Crystal  Case  Theory  Remark  Result
α-quartz SiO2(10-10) with 7.6 vicinal silanols per 100 Å²  etch step (*O)2SiF2 + Cl2(g) → (*O)SiClF2 + *OCl (Cl2 breaking the Si-O back bond; once the site has reacted with 1 HF), 1.31 nm² cell  r2SCAN+rVV10  -  computed E_g of the thin slab before reaction, surface states included 6.20 eV; computed thin-slab bandgap (transition state, surface states included) 3.49 eV; computed thin-slab band gap including surface states with the products adsorbed 4.18 eV
H-terminated Si0.5Ge0.5(100)-(2×1) with one H per dimer atom  etch step (*Si)SiH3 → *SiH + SiH2(g) (SiH2 leaving; once the site has reacted with 2 H2), at the Si that starts bonded to H at 1.48, H at 1.48, H at 1.49 and Si at 2.35 Å, whose 1.48 Å bond breaks, whose 2.35 Å bond breaks, 1.22 nm² cell  HSE06-D3(BJ)//r2SCAN+rVV10  its k-points omit Γ, so the gap may be too wide; one random arrangement of the alloy; the saddle covers only part of the step  computed thin-slab bandgap (transition state, surface states included) 2.21 eV
β-phase Si3N4 (0001) surface functionalized with OH at 6.0 groups/nm² and NH at 6.0 groups/nm²  etch step (*N)Si(OH)3 + H2O(g) → *NH + Si(OH)4(g) (H2O breaking the last Si-N back bond, with a neighbouring group of the surface as the proton's relay; once the site has reacted with 2 H2O), 1.50 nm² cell  HSE06-D3(BJ)//r2SCAN+rVV10  one edge is a state of the slab's back; the reference surface relaxed to a lower form; the surface is metastable, as it has a lower form  computed E_g of the thin slab before reaction, surface states included 5.03 eV; highest occupied level of the slab relative to the vacuum level before reaction -7.11 eV; lowest unoccupied level of the slab relative to the vacuum level before reaction -2.09 eV; computed thin-slab band gap including surface states after the reaction step and removal of any gaseous product 5.05 eV; slab HOMO energy vs. vacuum after reaction, with any gas-phase product removed -6.52 eV; lowest unoccupied energy level of the slab relative to vacuum after the reaction step and removal of any gaseous product -1.48 eV
bare Ge(111), with adatoms and rest atoms (2×2)  etch step F2(g) → 2 F (each on 1 Ge) (F2 breaking its F-F bond), 1.66 nm² cell  HSE06-D3(BJ)//r2SCAN+rVV10  its k-points omit Γ, so the gap may be too wide  computed E_g of the thin slab before reaction, surface states included 0.86 eV; highest occupied level of the slab relative to the vacuum level before reaction -4.87 eV; lowest unoccupied level of the slab relative to the vacuum level before reaction -4.01 eV; computed thin-slab band gap including surface states with the products adsorbed 0.80 eV
β phase of the c(4×4) reconstruction of clean AlAs(001)  reaction InCH3(g) → InCH3* (adsorption of a growth species), 1.28 nm² cell  HSE06-D3(BJ)//r2SCAN+rVV10  a bond of the slab itself opens; its k-points omit Γ, so the gap may be too wide  computed slab band gap including surface states, before adsorption 1.63 eV; highest occupied state of the slab prior to adsorption, with respect to vacuum -5.55 eV; E_LUMO of the slab before adsorption, referenced to the vacuum level -3.92 eV; computed gap of the thin slab including surface states, with the molecule adsorbed 1.25 eV; highest occupied level of the slab with the molecule adsorbed, relative to vacuum -5.03 eV; lowest empty level of the slab after adsorption of the molecule, with respect to the vacuum level -3.78 eV
Si(100)-2×1 with the dangling bond of every dimer atom saturated by one Cl  etch step (*Si)SiCl3 + H2O(g) → *SiH + SiCl3(OH)(g) (H2O breaking the last Si-Si back bond; once the site has reacted with 2 Cl2), 1.18 nm² cell  HSE06-D3(BJ)//r2SCAN+rVV10  includes the strain of a crowded layer; its k-points omit Γ, so the gap may be too wide  computed E_g of the thin slab before reaction, surface states included 2.12 eV; highest occupied level of the slab relative to the vacuum level before reaction -6.62 eV; lowest unoccupied level of the slab relative to the vacuum level before reaction -4.51 eV